Calculated properties

We ran DFT (r2SCAN) on CoRh3Sb4S4 in R3 (on the lattice of CoRh3As4S4) and found that its m_e* is 2.87 mₑ.
When Co2Pt3Ni2 in I4mm is calculated with EAM (force field) (remark: without LO-TO splitting), the top zone-centre optical mode is 285 1/cm.
When C4H5N3O2 in P1 (at 2 GPa) is calculated with HSE12, the calculated direct band gap is 3.477 eV.
When Sr2YFeO6 in Fm-3m is calculated with DFT (PBEsol), the Poisson's ratio from the Hill-averaged bulk and shear moduli is 0.317, the speed of sound (longitudinal, polycrystalline) is 6.654 km/s, the polycrystalline shear wave velocity is 3.443 km/s and the θ_D from elastic constants is 490.1 K.
When RbCeS2 in R-3m (+4.5% shear strain between [11-20] and [0001]) is calculated with mTASK, the largest single-site spin moment (m_max) is 0.990 μB.
We ran DFT (PBEsol) on ordered Hf0.5Zr0.5Zn6In in I4/mmm and found that its volume per atom is 16.3 Å3/atom.
When Mg2La3Sn in Cmmm (+1.2% uniaxial strain along [010]) is calculated with DFT (r2SCAN), the longest La–neighbour distance in the first coordination sphere is 3.981 Å and the average transverse strain is -0.321 %.
When C13H16Ru in P212121 (P = 8 GPa) is calculated with DFT (r2SCAN), the calculated electronic band gap is 3.35 eV.
When FeTi2Te4 in C2/m is calculated with vdW-DF-C09, the volume per atom is 21.8 Å3/atom.
When Mo3GeSi5 in I4mm (+2% equibiaxial strain in (110)) is calculated with optPBE-vdW, the volume per atom is 14.6 Å3/atom.
We ran r2SCAN+D3(BJ) on monoclinic benzene (C6H6) (+3% equibiaxial strain in (001)) and found that its elastic strain energy is 0.609 meV/atom and its half-trace of the in-plane stress tensor (compression negative) is 0.346 GPa.
When K2SnHfSe4 in P2/m (P2/m configuration, 46% heteroatomic pairs) is calculated with PET-OMat-S (machine-learned potential), the volume per atom is 28.9 Å3/atom.